Al2In3BN6 (space group P31m, #157) (+1% uniaxial strain along [0001]) was studied in DFT (PBE), where its computed Eg equals 0.68 eV.
Within vdW-DF, Ge2Ga2Te5 (space group Cm, #8) is found to have a density of states within about 0.2 eV of the Fermi energy of 0.354 states/eV per atom.
Within r2SCAN+rVV10, YSc3B2N6 (space group Cm, #8) (-1% biaxial strain in the (100) plane) is found to have a hole eff. mass (directional harmonic avg.) of 1.482 m_e.
NiMn2S2Se (space group P3m1, #156) (+2% biaxial strain in the (11-20) plane) was studied in DFT (PBE), where its net magnetization equals 1.25 Bohr magnetons per atom.